We ran HSE06 on Li5PO5 [C2/m] and found that its formation energy from the elements is -2.10 eV/atom.

When AsCl6Li2Rb [R-3] is calculated with mBEEF, the formation energy from the elements is -1.60 eV/atom.

When TiV4W [F-43m] is calculated with RPA@r²SCAN (remark: doubtful: it includes the strain energy of another functional's geometry), the formation energy from the elements is 0.02 eV/atom.

When BaGe2Pt [R-3m] is calculated with MACE-MPA-0 (machine-learned potential), the formation energy from the elements is -0.71 eV/atom.

When AgIn [P4mm] (started as P4mm) is calculated with PET-OMAD-S (machine-learned potential), the formation energy from the elements is 0.01 eV/atom.

We ran GGA-PBEsol on BaNi2Si [P6_3/mmc] and found that its formation energy from the elements is -0.46 eV/atom.

When SZr2 [P6_3/mmc] is calculated with r²SCAN, the formation energy from the elements is -1.25 eV/atom.

We ran GGA-PBEsol on Co6Pt5Ti [Cmmm] and found that its formation energy from the elements is -0.20 eV/atom.